Calculated properties

At the BLYP level, a (100) thin film of Fe₇Ni₃ (film thickness ~13 Å, {110}-oriented with respect to the parent cubic axes, Co in place of the outermost Fe) shows a DOS within ~0.2 eV of EF of 1.028 states/eV per atom, a spin polarization near EF of -48.56 % and a largest local magnetic moment (spin contribution) of 2.562 μ_B.

At the vdW-DF-C09 level, the (100) surface of CrRh8 [I4/mmm] (8.0 Å film) shows a work function of 4.38 eV.

According to DFT (LDA), Rh₃Si(101) surface [I4/mcm] (10.8 Å thin film) has a DOS within ~0.2 eV of EF of 0.983 states/eV per atom.

At the DFT-r2SCAN level, InGaSSe [Pmn2₁] (remark: doubtful: it relaxed to a cell whose proportions differ from the given one's by over 8%) shows a bulk modulus K of 23 GPa.